## Ge, doped with 10^20.03 cm⁻³ Al, grown at 850 °C
VASP (PBEsol) results
log10 of the holes per cm³: 20.03
log10 of the solubility per cm³: 20.77
supersaturation: -0.507 eV

## 10^18.5 cm⁻³ Mg-doped GaP from growth at 800 °C and anion share 0.6
VASP (PBEsol with hybrid band edges) results
log10 of the holes per cm³: 18.08
acceptor level: 0.0392 eV
log10 of the compensating charge per cm³: 17.84
log10 of the solubility per cm³: 17.66
supersaturation: 0.259 eV